r2SCAN+rVV10 gives a supported Ag_4 cluster on a single layer of MoS2 (lowest-energy geometry found, no chemical reaction with the support) (remark: this method missed its lab check; the program warned about an electronic state) an E_detach (one atom to an isolated adatom) of 1.28 eV.
rev-vdW-DF2 gives the surface reaction RhCl(CO)2* + Al* ⟶ Rh(CO)2* + AlCl* on the Rh(111) slab (remark: this method puts whole depositions too far uphill) an energy change of the surface reaction, each species adsorbed on its own of -0.75 eV.
transition-state theory on r2SCAN+rVV10 predicts that the reaction [C4H9S]* + HfCp(NMe2)3 → NMe2* + [C4H9S]Hf(C5H5)(NMe2)2 (HfCp(NMe2)3 = (cyclopentadienyl)tris(dimethylamido)hafnium) at a full inhibitor layer of butanethiol (bound by BuSH → C4H9S* + ½ H2; 5.7 per nm²) on bare Ru(0001) (1.57 nm² cell, gas at 10 Pa) (remark: not checked against measurements; a structure isn't fully relaxed; a surface atom is drawn up, over an unknown barrier; an inhibitor lifts off the surface, over an unknown barrier; from a constrained structure, not a true saddle; the final products' energy is unknown; with estimated vibrations) has a log₁₀ of the net reaction rate per surface site (s⁻¹) at 150 °C, side reactions ignored of -73.8, a log₁₀ of the net reaction rate per surface site (s⁻¹) at 250 °C, side reactions ignored of -61.0 and a log₁₀ of the net reaction rate per surface site (s⁻¹) at 350 °C, side reactions ignored of -52.3.
transition-state theory on HSE06-D3(BJ)//r2SCAN+rVV10 gives the etch step (*O)2SiF2 + HF(g) → (*O)SiF3 + *OH (HF breaking the Si-O back bond) on hydroxylated (0001) surface of α-quartz SiO2 with 9.7 geminal silanol groups nm⁻² (simulation cell with a 1.44 nm² cross-section parallel to the surface) (remark: r2SCAN+rVV10 missed its lab check on barriers; a higher saddle may lie on the way) a log10 of the pseudo-first-order rate constant in s⁻¹ per free site, from the gas at 1 Torr and 25 °C of -13.7, a log10 of the pseudo-first-order rate constant in s⁻¹ per free site, from the gas at 1 Torr and 250 °C of -6.9, a log10 of the pseudo-first-order rate constant in s⁻¹ per free site, from the gas at 1 Torr and 600 °C of -3.2, a log10 of the surface reaction rate constant in s⁻¹ at 25 °C, from the adsorbed state of -13.5, a log10 of the surface reaction rate constant in s⁻¹ at 250 °C, from the adsorbed state of -2.5 and a log10 of the surface reaction rate constant in s⁻¹ at 600 °C, from the adsorbed state of 3.3.
r2SCAN+rVV10 gives wurtzite Zn0.67Mg0.33O with S on 2.08% of the anion sites (stress-free, one quasi-random Zn32Mg16O47S cell, single domain) (remark: not checked against measurements) a C11 of 205 GPa, a C12 of 121 GPa, a C13 of 108 GPa, a C33 of 193 GPa and a C44 of 42 GPa.
r2SCAN with HSE06 band edges predicts that Ca on Al's site in alpha-Al2O3 (space group R-3c) (in the growth that favours it most, with chemical potentials relative to the elements of -5.62 eV for Ca and -6.62 eV for Al) (remark: not checked against measurements) has a formation energy at the VBM for charge state +1 of 4.34 eV, a formation energy at the VBM for charge state -1 of 5.55 eV and a defect formation energy with EF halfway between the VBM and CBM of 1.49 eV.
r2SCAN-D4//ωB97X-D3(BJ) predicts that the gas-phase dissociation Hf(NEt2)2 → Hf(NEt2) + NEt2 (remark: not checked against measurements) has a bond strength (BDE, 0 K) of 3.48 eV.
transition-state theory on r2SCAN+rVV10 gives the reaction O-H* + Hf(NEtMe)4 → O-Hf(NEtMe)3* + HNEtMe (Hf(NEtMe)4 = tetrakis(ethylmethylamido)hafnium) on amorphous Ta2O5 with 4.7 OH/nm² (10 Pa gas pressure, 1.27 nm² cell) (remark: this method missed its lab check on sticking probabilities; an upper limit; no saddle was found; one patch of a glass that a learned potential made; the slab has a lower form) a log10 of the reaction probability at 250 °C of 0.0.